Calculated properties

According to r2SCAN+rVV10, the etch step (*NH)Si(CH3)3 + HCl(g) → *NH2 + SiCl(CH3)3(g) (HCl breaking the last Si-N back bond) on low-cristobalite SiO2(101) carrying 4.9 single silanol (≡Si–OH) sites per nm² (cell area 1.63 nm²) has a length of the newly formed N–H bond in the product of 1.02 Å.